| Formula | Space group | System | Functional | Remark | Result | observed |
|---|---|---|---|---|---|---|
| Al2AsP | P-4m2 | - | PET-MAD-S 1.6 (machine-learned potential) | - | alloy formation enthalpy from the F-43m parent compounds AlAs and AlP 7.515 meV per atom | - |
| B20 nickel monosilicide | P213, No. 198 | (001) surface plane, slab thickness = 11.3 Å | PBEsol | - | work function 4.78 eV | NiSi (Pnma): work function 4.84 eV |
| AsMgO6V | Cm, No. 8 | - | PET-OMat-S (machine-learned potential) | - | volume 13.2 Å³/atom | - |
| C3Hf3Mo2N3W | P31m, No. 157 | - | r²SCAN | - | computed band gap Eg 0.00 eV | - |
| Mo2S5Se3W2 | Cm, No. 8 | - | r²SCAN+D3(BJ) | - | lattice parameter a 12.74 Å; unit-cell edge length b 3.221 Å; c lattice constant 11.15 Å; D_calc 7.013 g cm⁻³; average nearest-neighbour interatomic distance 2.430 Å; angle between the a and c axes of the conventional cell 98.30 degrees | - |
| O3-NaCoO2 | R-3m | neutral O vacancy, 28-atom cell, from the pure elements | PBEsol | - | formation energy 3.64 eV | - |
| Mn6Ni16Ge7 | Fm-3m | Pb substituting for Ge (site 1 of 2), 1 in 7 | PBEsol | - | density of states N(E) averaged over approximately EF ± 0.4 eV 0.671 states/eV per atom; M_tot per cell 23.8 Bohr magnetons; maximum local spin moment 3.611 Bohr magnetons | - |
| Lu4OS5 | C2, No. 5 | (100) surface plane, slab thickness = 9.8 Å | HSE06+D3(BJ) | - | conduction band minimum below the vacuum level 2.66 eV | - |
| MgMoO6Pb2 | I4/m, No. 87 | - | PBEsol | - | heat of formation -1.91 eV/atom | - |
| GeHfIn4O14Si2 | Cm, No. 8 | - | r²SCAN | - | D_calc 5.758 g cm⁻³; average nearest-neighbour interatomic distance 1.793 Å; lattice parameter a 10.79 Å; unit-cell edge length b 8.834 Å; c lattice constant 6.613 Å; angle between the a and c axes of the conventional cell 115.0 degrees | - |
| nonacobalt octasulfide | I4/mmm, No. 139 | I at the S position (4-fold site), 1/16 substitution | LAK | - | density of states N(E) averaged over approximately EF ± 0.4 eV 0.494 states/eV per atom | - |
| ordered GeTe0.5S0.5 | - | 2D sheet | SCAN | doubtful: it includes the strain energy of another functional's geometry | mixing energy relative to isostructural GeS and GeTe sheets 31.50 meV per atom | - |
| cubic barium stannate | Pm-3m, No. 221 | Sb at the Sn position, 1/8 substitution | r²SCAN | doubtful: it includes the strain energy of another functional's geometry | energy of substitution 1.28 eV | - |
| InNTi2 MAX phase | - | S at the N position, 1/8 substitution | PBEsol | - | lattice parameter a 3.095 Å; c lattice constant 13.93 Å; mean dopant–neighbour distance over the 6 closest atoms 2.263 Å; per-atom volume change ΔV/V0 3.037 % | - |
| KFeCl3 | Pnma | (001) surface, 14.2 Å film | PBEsol | - | valence band maximum below the vacuum level 4.06 eV | - |
| Co7Ge6Hf4 | Im-3m, No. 229 | Zr at the Hf position, 12.5% Zr-doped | PBE | - | lattice parameter a 7.844 Å; mean dopant–neighbour distance over the 12 closest atoms 2.807 Å; per-atom volume change ΔV/V0 0.211 % | - |
| Hg2MgTe3 | I-4m2, No. 119 | (100) surface plane, slab thickness = 6.9 Å | PBEsol | - | valence band maximum below the vacuum level 5.09 eV | - |
| N2ScY | C2/m, No. 12 | (010) surface plane, slab thickness = 5.0 Å | PBE | - | specific surface energy 2.52 J/m2 | - |
| rock-salt aluminum arsenide | Fm-3m, No. 225 | neutral antisite As on the Al sublattice, periodic cell with 54 atoms | r²SCAN | doubtful | density of states N(E) averaged over approximately EF ± 0.4 eV 0.292 states/eV per atom | - |
| As3In6PSb2 | P3m1, No. 156 | Cd at the In position (site 1 of 6), 1/18 substitution | r²SCAN | doubtful: it includes the strain energy of another functional's geometry | energy of substitution 0.66 eV | - |
| AsGa3PSb | P3m1, No. 156 | (11-20) surface plane, slab thickness = 8.1 Å | HSE06 | - | conduction band minimum below the vacuum level 3.80 eV | - |
| N3NbTi2 | I4/mmm, No. 139 | (001) surface plane, slab thickness = 19.2 Å | LDA | doubtful: it includes the strain energy of another functional's geometry | specific surface energy 1.86 J/m2 | - |
| GeSiO4 | I41md | (110) surface, 8.6 Å film | PBEsol | - | conduction band minimum below the vacuum level 5.57 eV | - |
| GaO3Sc | R-3, No. 148 | - | r²SCAN0 | - | computed band gap Eg 7.45 eV | - |
| ordered InTe0.5Se0.5 | C2/m, No. 12 | - | r²SCAN+D3(BJ) | - | lattice parameter a 17.89 Å; unit-cell edge length b 4.258 Å; c lattice constant 12.77 Å; D_calc 6.059 g cm⁻³; average nearest-neighbour interatomic distance 2.752 Å; angle between the a and c axes of the conventional cell 100.4 degrees | - |
| As2CoLi2Mn | P-4m2, No. 115 | (001) surface plane, slab thickness = 18.7 Å | PBE | doubtful | magnetic moment per atom 0.26 μB per atom | - |
| HgZnSnSe2S2 | C2 | - | PET-OMAD-S (machine-learned potential) | - | B0 31 GPa | - |
| zinc-blende indium phosphide | F-43m, No. 216 | - | r²SCAN | - | computed band gap Eg 1.12 eV | band gap 1.35 eV (sphalerite, at Γ) |
| lutetium oxyfluoride | R-3m, No. 166 | (0001) surface plane, slab thickness = 12.4 Å | LDA (VWN) | - | computed minimum vertical band gap 4.654 eV | - |
| cubic ZrO2 | Fm-3m | neutral H interstitial, 24-atom cell, Zr-rich | PBE | - | formation energy 2.85 eV | - |
| In2AlN3 | P3m1 | Cd substituting for Al, 1 in 4 | PBEsol | - | lattice parameter a 3.420 Å; c lattice constant 8.404 Å; mean dopant–neighbour distance over the 4 closest atoms 2.250 Å; per-atom volume change ΔV/V0 3.063 % | - |
| cadmium chloride | P-3m1, No. 164 | - | vdW-DF-C09 | - | C44 9.07 GPa; ν (Hill average) 0.293 | - |